Compound; Space group; System; Theory; Result; experiment
orthorhombic Si₅C₃; Amm2; under 16 GPa pressure; PBEsol; density of states within about 0.2 eV of the Fermi level 0.271 states/eV per atom; -
L12 TaRh₃; Pm3̄m; -; PBEsol; "density of states within about 0.2 eV of the Fermi level 0.518 states/eV per atom; mean Fermi velocity 5.381 10⁵ m/s"; -
tetragonal Ru₂CuNi; P4mm; -; PBEsol; elastic Debye temperature 492.1 K; -
Pt5S3Se5Te2; P3m1; -1% biaxial strain in the (0001) plane; HSEsol; computed band gap 0.0 eV; -
tetragonal HfCuGa₂; P4/mmm; -; r²SCAN-L; "density of states within about 0.2 eV of the Fermi level 0.315 states/eV per atom; mean Fermi velocity 6.855 10⁵ m/s"; -
hexagonal RbScTe₂; P6₃/mmc; -0.8% (0001) biaxial strain; r2SCAN; "energy relative to the unstrained cell 0.914 meV/atom; mean in-plane stress, positive in tension -0.541 GPa"; -
Na3HF2; Immm; +0.8% uniaxial strain along [001]; N12-SX; computed smallest direct gap 6.981 eV; -
rhombohedral cadmium selenide; R3m; -; HSE06; computed band gap 1.5 eV; CdSe (phase not stated): band gap = 1.73 eV (bulk (large) crystals)
trigonal AuPbAs; P3m1; -; PBEsol; lowest optical phonon at the zone centre (negative if imaginary) 46.08 cm⁻¹; -
orthorhombic selenium dioxide; Pmc2₁; -; HSE06+D3; "lattice constant a 5.071 Å; lattice constant b 4.501 Å; lattice constant c 7.804 Å; density 4.138 g/cm³; mean distance to the nearest neighbour 1.676 Å"; SeO2 (downeyite, P42/mbc): density = 4.161 g/cm³ (X-ray)
tetragonal BaMgIn₃; I4mm; -; PET-OMAD-S (machine-learned potential); "shear modulus (Hill average) 18.22 GPa; Young's modulus (Hill average) 46.51 GPa; elastic constant C11 52.30 GPa; elastic constant C12 21.53 GPa; elastic constant C13 25.41 GPa; elastic constant C33 65.70 GPa"; -
tetragonal MgMo₂Rh₃; P4/mmm; -; PBEsol; "density of states within about 0.2 eV of the Fermi level 0.644 states/eV per atom; shear modulus (Hill average) 112.7 GPa; Young's modulus (Hill average) 286.4 GPa; elastic constant C11 428.9 GPa; elastic constant C12 85.79 GPa; elastic constant C13 147.8 GPa"; -
orthorhombic CsBi₂F₇; Cmmm; ε = +1.5% along [001], all other strain components zero; PBEsol; "energy relative to the unstrained cell 1.847 meV/atom; uniaxial stress, positive in tension 2.007 GPa"; -
monoclinic SnBrI₃; P2₁; under 3 GPa pressure; rVV10; "longest distance from Br to its first shell of neighbours 2.512 Å; change in volume -16.14 %"; -
monoclinic In₂Al₄AsPSb₄; Cm; -; HISS+SOC; volume 28 Å³ per atom; -
Rh5Cd; P4/mmm; -; PET-OMAD-S (machine-learned potential); "elastic constant C44 119.4 GPa; Poisson's ratio (Hill average) 0.283; longitudinal speed of sound in a polycrystal 5.700 km/s; transverse speed of sound in a polycrystal 3.137 km/s; elastic Debye temperature 429.3 K"; -